First-principles data

According to r2SCAN, tetragonal PrZn2Al2 (#139) has a N(EF) of 0.27 per eV per atom.
According to r2SCAN, orthorhombic Mg14GaAl (#38) has a N(EF) of 0.39 per eV per atom.
At the r2SCAN level, tetragonal Ta5GaB2 (#140) shows a N(EF) of 0.41 per eV per atom.
At the r2SCAN level, monoclinic Y3Pd2Cu4 (#12) shows a N(EF) of 0.62 per eV per atom.
At the r2SCAN level, Sc2Pd5In (Pbam) shows a N(EF) of 0.65 per eV per atom.
At the r2SCAN level, Zr2Be2Zn (Cmmm) shows a N(EF) of 0.49 per eV per atom.
At the r2SCAN level, YRh2Sn (P4/mmm) shows a N(EF) of 0.56 per eV per atom.
According to r2SCAN, hexagonal CaRh2Ga9 (#191) has a N(EF) of 0.22 per eV per atom.
At the r2SCAN level, hexagonal HfCu2Zn3 (#191) shows a N(EF) of 0.30 per eV per atom.
According to r2SCAN, Ca2Co2Ga3 (C2/m) has a N(EF) of 0.47 per eV per atom.
According to r2SCAN+rVV10, TaBSe (R-3m) has a N(EF) of 0.16 per eV per atom.
At the r2SCAN+U level, monoclinic Sr2CoRhO6 (#12) shows a N(EF) of 0.23 per eV per atom.
According to r2SCAN+rVV10, tetragonal La2SnSb4 (#115) has a N(EF) of 0.31 per eV per atom.
At the r2SCAN level, L12 PuPb3 shows a N(EF) of 1.18 per eV per atom.
According to r2SCAN, Mg2ZrRh (I4/mmm) has a N(EF) of 0.47 per eV per atom.
At the r2SCAN level, cubic Nb6Zn6N (#227) shows a N(EF) of 0.37 per eV per atom.
According to r2SCAN, tetragonal Y5Pd2Sb (#140) has a N(EF) of 0.63 per eV per atom.
According to r2SCAN, Sc3Pt4Ge4 (Immm) has a N(EF) of 0.34 per eV per atom.
At the r2SCAN level, hexagonal Hf4AlC2S (#187) shows a N(EF) of 0.19 per eV per atom.
According to r2SCAN, hexagonal Mg3Rh3CuZn2 (#189) has a N(EF) of 0.31 per eV per atom.
At the r2SCAN level, orthorhombic Cu11P3 (#38) shows a N(EF) of 0.16 per eV per atom.
According to r2SCAN, tetragonal Co2ZnGa (#123) has a N(EF) of 0.53 per eV per atom.
At the r2SCAN level, CaAg5Ga2 (Immm) shows a N(EF) of 0.36 per eV per atom.
According to r2SCAN, tetragonal Ca2ScRh7P3 (#119) has a N(EF) of 0.52 per eV per atom.